Calculated properties

According to transition-state theory with Eckart tunneling on PBE0-D3(BJ)//ωB97X-D3(BJ), the gas-phase ligand exchange SnH(CH3)3 + AlH3 → SnH2(CH3)2 + AlH2(CH3) (remark: not checked against measurements) has a log10 of the rate constant in cm³ molecule⁻¹ s⁻¹ (100 °C, high-pressure limit) of -16.0, a log10 of the rate constant in cm³ molecule⁻¹ s⁻¹ (200 °C, high-pressure limit) of -15.5, a log10 of the rate constant in cm³ molecule⁻¹ s⁻¹ (300 °C, high-pressure limit) of -15.2 and a log10 of the rate constant in cm³ molecule⁻¹ s⁻¹ (400 °C, high-pressure limit) of -14.9.
According to RPBE at r2SCAN's lattice, the Mg-Mn pair (Mg_Ga–Mn_Ga) in alpha-gallium nitride (charge -1, Cs symmetry, local vibrational mode: the highest of 4, mainly a stretch of N-Mg, in a phonon gap) (remark: its lab check passed, but had no case like this) has a harmonic wavenumber of 491 cm-1.
At the PW6B95-D3(BJ)//ωB97X-D3(BJ) level, the exit-channel complex of the gas-phase VOCl3 + CH3 → VOCl2 + CH3Cl abstraction (spin multiplicity 2) (remark: not checked against measurements) shows an enthalpy at 298 K relative to the separated reactants of -131.5 kJ/mol.
At the rev-vdW-DF2 level, outward hopping of atomic O at the Rh(100) facet (weakest-bound of 6 O adatoms per supercell (10.4 atoms/nm²), from its preferred site 2.15 to 4.3 Å below the surface to its preferred subsurface site in the top 2.15 Å, others still adsorbed) (remark: not checked against measurements; the layer reconstructs the surface, and other reconstructions may be lower; not the effective barrier, as the route passes a lower minimum that would trap the atom) shows an energy of the saddle point relative to the starting site (without zero-point energy) of 1.20 eV.
At the HSE06 on r2SCAN geometries level, a Ga atom (bonded to 4 O; 3.93 Å from the defect) at an O vacancy holding one H (charge -1; as H on metal; the missing O was bonded to 2 In and 2 Ga; nearest metals In at 1.6 Å, In at 2.1 Å, Ga at 2.2 Å, Ga at 2.3 Å and Zn at 3.4 Å) in amorphous In-Ga-Zn oxide (In:Ga:Zn = 2:3:1) (remark: such values missed their lab check; a learned potential made the glass; metals trap two of the electrons, and in HSE06 such forms are almost never as stable as charge +1) shows a quadrupole coupling C_Q of ⁷¹Ga of 21.8 MHz.
According to r2SCAN+rVV10//rev-vdW-DF2, the reaction AlH3(N(CH3)3)* → AlH3* + N(CH3)3* on Ru(0001) precovered with 1.3 hfac per nm² (1.59 nm² cell, hfac: hexafluoroacetylacetonate) (remark: the same calculation in rev-vdW-DF2 missed its lab check on clean surfaces' barriers; it may split as it lands) has an activation barrier from the adsorbed reactant of 1.96 eV.
At the ωB97M-V/SMD//B3LYP-D4 level, the aqueous Si(OH)2F-OSiH3 + HF2⁻ reaction (Si–O cleavage, SiO2 cluster model) (associative alternative to the lowest reaction path identified, at 1 M etchant with 2 more explicit waters) (remark: this method missed its lab check) shows a Gibbs energy barrier at 25 °C (largest rise from the reactants or any minimum reached first) of 32.9 kJ/mol.
According to r2SCAN+rVV10, a gain peak (mostly the symmetric C-H stretch of CH3 bonded to C) in the infrared difference spectrum (after less before, reacting groups only, field normal to the surface, 20 cm-1 line width) of the step O-H* + ZnEt2 → O-ZnEt* + C2H6 on a-InGaZnO4 with 6.9 surface OH sites per nm² (cell area 1.2 nm²) (remark: not checked against measurements; one small patch, and a learned potential made the glass; noisy force constants; the product may have lower forms) has an infrared intensity gained (per cell, as that of one line of the same height) of 4.4 km/mol.
At the r2SCAN ΔSCF on HSE06 geometries level, an added O atom (bonded to 1 H at 0.99 Å and 1 Si at 1.64 Å with an angle of 115°; 0.8 Å into the amorphous HfO2 from the interface) at a Si dangling bond (backed by three Si) with added OH (charge 0; 0.5 Å into the amorphous HfO2 from the interface) in a stack of (001)Si/HfO2 structure (remark: atoms' shifts narrowly missed their lab check; one small model of the interface) shows a core-level O 1s binding-energy shift (relative to the mean line inside the amorphous HfO2 without the defect) of 0.78 eV.
According to DD-PBE0 on HSE06 geometries, La on Zr's site next to Y on Zr's site in HfZrO4 (space group Pc) (polar orthorhombic phase, Hf and Zr in alternate (001) planes, charge -1, spin 1/2, about C1 symmetry, nucleus: Hf with 7 O at 2.03 to 2.29 Å, 4.04 Å from the atom with the most spin) (remark: this charge is never the stable one; the isotropic part lacks core polarization) has an isotropic ¹⁷⁷Hf hyperfine coupling a of 18.3 MHz and an axial ¹⁷⁷Hf hyperfine coupling b (A∥ = a + 2b) of 4.83 MHz.
According to r2SCAN meta-GGA, an O atom (bonded to 3 In and 1 Zn; 2.96 Å from the defect) at an O vacancy holding one H (charge -1; as H on metal; the missing O was bonded to 3 In and 1 Zn; nearest metals In at 2.2 Å, In at 2.2 Å, Zn at 2.3 Å, In at 2.3 Å and In at 3.1 Å) in indium zinc oxide (amorphous, 1 In per 2 Zn) (remark: not checked against measurements; a learned potential made the glass; it may ionize in a larger cell; metals trap two of the electrons, and in HSE06 such forms are almost never as stable as charge +1; without the cell's charged background, about 0.2 eV higher per unit of positive charge; with the core hole its sign may differ) has an initial-state O 1s binding-energy shift (relative to its element's mean in the defect-free film) of 0.36 eV and an initial-state O 1s binding-energy shift (relative to the same atom without the defect) of 0.08 eV.
At the r2SCAN meta-GGA level, the Ca-Ge pair (Ca_Zr–Ge_Zr) in m-zirconia (charge -2, atom: O with 1 Ge at 1.82 Å, 1 Zr at 2.10 Å and 1 Ca at 2.34 Å, 1.8 Å from the defect) shows a Bader charge of O (ground state) of -1.32 e and a change in the Bader charge of O (from the perfect crystal) of -0.02 e.